First-principles data

1. uncovered (111) face of palladium, W atom (in F5W; bonded to 5 F, and to 3 Pd of the surface) of the adsorbed product of the step WF6 → WF5* + F*, coverage = 0.95/nm2: r2SCAN+rVV10 (remark: the product may have lower forms) d_min(W–F) 1.87 Å, longest W–F bond length 1.89 Å, min. W-Pd bond length (to surface) 2.68 Å, max. W-Pd bond length (adsorbate-substrate) 2.69 Å, vertical distance above the highest heavy atom of the adsorbate-free surface 2.2 Å
2. AlN(10-10) with one NH2 on each surface Al atom and one H on each surface N atom, W atom (in F5W; bonded to 5 F, and to 2 N of the surface) of reacted WF6 (split into F5H2NW (with NH2 from the slab, on N) and F (on Al)), coverage = 1.08/nm2: r2SCAN+rVV10 (remark: other products may be lower) d_min(W–F) 1.87 Å, longest W–F bond length 1.97 Å, min. W-N bond length (to surface) 1.95 Å, max. W-N bond length (adsorbate-substrate) 2.26 Å, vertical distance above the highest heavy atom of the adsorbate-free surface 1.8 Å